Simulation summary

Ta₄MoCr (space group P4/mmm, No. 123), neutral Mo vacancy defect, 24-atom simulation cell / hybrid DFT (HSE06) / density of electronic states g(E) within roughly 0.4 eV on either side of the Fermi level: 0.723 states/eV per atom
TaNb3Al12 (space group P2/m) / BEEF-vdW / density of electronic states g(E) within roughly 0.4 eV on either side of the Fermi level: 0.176 states/eV per atom
WPtAl (space group I-4m2, No. 119), substitutional Ge on the Al site (next to 6 Pt and 6 W), sublattice concentration 1/8 / DFT (r2SCAN) / density of electronic states g(E) within roughly 0.4 eV on either side of the Fermi level: 0.437 states/eV per atom
WMoGe₂Si₂ (space group Amm2, No. 38), neutral Mo vacancy defect, 36-atom simulation cell / MS1 / density of electronic states g(E) within roughly 0.4 eV on either side of the Fermi level: 0.154 states/eV per atom
niobium disulfide (space group Cmcm, No. 63) / HSE06+D3(BJ) (remark: doubtful: a missing or small moment may come from starting with too little spin, or none) / density of electronic states g(E) within roughly 0.4 eV on either side of the Fermi level: 0.605 states/eV per atom
Y₆NiSb₂ (space group P-62m, No. 189), substitutional Ta on the Y site (11-fold site), sublattice concentration 1/18 / DFT-PBEsol / density of electronic states g(E) within roughly 0.4 eV on either side of the Fermi level: 1.099 states/eV per atom / largest local spin magnetic moment μ_spin: 0.000 μ_B
V2MoSi (space group P42/mmc), neutral Mo vacancy, 32-atom cell / MS0 (remark: doubtful: the average over energy may be far from the value at the Fermi level itself, and can even change the other way) / density of electronic states g(E) within roughly 0.4 eV on either side of the Fermi level: 0.710 states/eV per atom
ScRh₂Ni (space group P4/mmm, No. 123) / rMS-RPBEl / density of electronic states g(E) within roughly 0.4 eV on either side of the Fermi level: 0.979 states/eV per atom
Ta₄CoIr₃Ge₄ (space group Pm, No. 6) / DFT-PBEsol / density of electronic states g(E) within roughly 0.4 eV on either side of the Fermi level: 0.409 states/eV per atom / E_mix (ref. TaCoGe and TaIrGe, both Pnma): 4.064 meV atom⁻¹
Pd₃Nb₆S₁₇Br (space group Cm, No. 8) / HSE06+D3(BJ) / density of electronic states g(E) within roughly 0.4 eV on either side of the Fermi level: 0.123 states/eV per atom
HfPd₂Cu (space group P4/mmm, No. 123), neutral Cu vacancy defect, 32-atom simulation cell / r2SCAN+SOC / density of electronic states g(E) within roughly 0.4 eV on either side of the Fermi level: 0.310 states/eV per atom
LaScRhSi₂ (space group I-4m2, No. 119), neutral Rh antisite on the Sc site, 25-atom simulation cell / HSE03 / density of electronic states g(E) within roughly 0.4 eV on either side of the Fermi level: 0.331 states/eV per atom
Mo₅Cr₃N₈ (space group P3m1, No. 156) / MS-B86bl / density of electronic states g(E) within roughly 0.4 eV on either side of the Fermi level: 0.522 states/eV per atom
Ti₄W₄C₅ (space group R3m, No. 160), substitutional Zr on the Ti site (3-fold site), sublattice concentration 1/8 / DFT (r2SCAN) / density of electronic states g(E) within roughly 0.4 eV on either side of the Fermi level: 0.445 states/eV per atom
copper(III) fluoride (space group Im-3, No. 204), substitutional Cd on the Cu site, sublattice concentration 1/8 / BEEF-vdW / density of electronic states g(E) within roughly 0.4 eV on either side of the Fermi level: 0.524 states/eV per atom
TaNb₂WS₈ (space group Pmm2, No. 25) / GAM / density of electronic states g(E) within roughly 0.4 eV on either side of the Fermi level: 0.534 states/eV per atom